r2SCAN predicts that monoclinic Pt5 Rh5 V2 in C2/m has a theoretical fundamental gap including spin–orbit effects of 0.00 eV.
HSE06 gives monoclinic As4 Ni2 Pt2 Zr3 in Pm a theoretical fundamental gap including spin–orbit effects of 0.00 eV.
r²SCAN+rVV10 predicts that Ag2PTeSe4 in P1 has a theoretical fundamental gap including spin–orbit effects of 0.00 eV.
r2SCAN predicts that trigonal Cs3 Cu2 F9 Hg1 in P3̄m1 has a theoretical fundamental gap including spin–orbit effects of 0.00 eV.
r2SCAN gives Tc3Pt in P63/mmc a theoretical fundamental gap including spin–orbit effects of 0.00 eV.
r2SCAN predicts that Co2TaAl in P4/mmm has a theoretical fundamental gap including spin–orbit effects of 0.00 eV.
r2SCAN predicts that orthorhombic Ir2 Pt1 Zn8 in Cmmm has a theoretical fundamental gap including spin–orbit effects of 0.00 eV.
r²SCAN+rVV10 gives monoclinic La4 Pt1 Rh1 Te2 in P2/m a theoretical fundamental gap including spin–orbit effects of 0.00 eV.
r2SCAN predicts that ErNi4Au in F-43m (remark: 4f levels left out) has a theoretical fundamental gap including spin–orbit effects of 0.00 eV.
r2SCAN gives trigonal As4 Au2 Ca3 Zn2 in P3̄m1 a theoretical fundamental gap including spin–orbit effects of 0.00 eV.
r2SCAN gives monoclinic Al2 Au4 Sr3 in C2/m a theoretical fundamental gap including spin–orbit effects of 0.00 eV.
r2SCAN gives Mg3RuIr2Sn3 in P-62m a theoretical fundamental gap including spin–orbit effects of 0.00 eV.